At the transition-state theory on rev-vdW-DF2//r2SCAN+rVV10 (no better than guessing on published processes) level, the initial uptake of bis(ethylcyclopentadienyl)ruthenium after the inhibitor acetylacetone (enol) (100 Pa; a full layer wherever it stays) on bare Cu(111) versus methylated amorphous SiO2 (SiOCH model) with 2.8 Si-CH3 per nm² and 1.4 OH per nm² (at 10 Pa precursor) (remark: this method missed its lab check on sticking probabilities; first steps on ideal surfaces, not a film's selectivity; one patch of a glass that a learned potential made; the limits are for a further step that takes 1 s or no time; the slab may have a lower form; this approach missed its lab check on selectivity; uptake on Cu(111) may be too high; uptake on SiOCH may be too high) shows a lower limit of log10 of the uptake-rate ratio Cu(111)/SiOCH at 150 °C of 12.1, a lower limit of log10 of the uptake-rate ratio Cu(111)/SiOCH at 250 °C of 11.2, a lower limit of log10 of the uptake-rate ratio Cu(111)/SiOCH at 350 °C of 8.9, an upper estimate of log10 of the uptake rate on Cu(111) relative to SiOCH at 150 °C of 17.2, an upper estimate of log10 of the uptake rate on Cu(111) relative to SiOCH at 250 °C of 13.0 and an upper estimate of log10 of the uptake rate on Cu(111) relative to SiOCH at 350 °C of 10.4.